monoclinic Sn2PbSiO8 in C2/m, No. 12 / mTASK / hole mass (harmonic mean over directions) 1.644 m_e
SrAuSb in P-6m2 / r²SCAN / lowest optical phonon at the zone centre (negative if imaginary) 35.87 cm⁻¹
tetragonal Sc3Ga in I4/mmm, No. 139 / HSE / volume 21 Å³ per atom
YTiB4 in P6/mmm / PET-OMat-S (machine-learned potential) / volume 10 Å³ per atom
hexagonal HfCuAl in P-6m2, No. 187 / GGA-PBEsol / volume 16 Å³ per atom
tetragonal Ge2Si in I41/amd, No. 141, (110) in-plane biaxial strain of +2% / DFT-LDA (remark: doubtful: the gap is so narrow that the bands may be crossed or inverted) / computed band gap 0.1 eV
Zr2Fe2Al in Immm, -3% uniaxial strain along [100] / r²SCAN / volume 16 Å³ per atom
FrBe2BO3F2 in R32 / r²SCAN / static dielectric constant 5
SbScO3 in R3m / GGA-PBEsol / bulk modulus 86 GPa
trigonal TaPt2SSe5 in P3m1, No. 156, 1 GPa / HSE06+D3(BJ) / volume 19 Å³ per atom
YAgSe2 in P-3m1 / HSE / volume 24 Å³ per atom
orthorhombic Zr3Mo in Immm, No. 71 / r²SCAN / lowest optical phonon at the zone centre (negative if imaginary) -49.51 cm⁻¹
Ni2CuGa3 in P-3m1 / mBEEF / formation energy -0.3 eV per atom
Ti3Mn in Immm, at 4.5 GPa / GGA-PBEsol / density of states within about 0.2 eV of the Fermi level 0.952 states/eV per atom / mean Fermi velocity 2.784 10⁵ m/s
tetragonal Fe3CoS4 in I-42m, No. 121 / DFT-LDA / density of states within about 0.4 eV of the Fermi level 0.418 states/eV per atom / energy of mixing from FeS and CoS in the P4/nmm structure -38.19 meV/atom
AlNbO4 in F-43m / HSE / formation energy -2.9 eV per atom